First-principles data

When the Ti_In-C_O complex in bixbyite diindium trioxide (charge +2, spin 1/2, on the In site with 6 O at a mean 2.19 Å, about C1 symmetry, nucleus: In with 5 O at 2.12 to 2.16 Å, 3.46 Å from the atom with the most spin) is calculated with DD-PBE0 on HSE06 geometries, the C_Q(¹¹⁵In) is 241 MHz and the atomic spin population (Voronoi partitioning) is 0.005 electrons.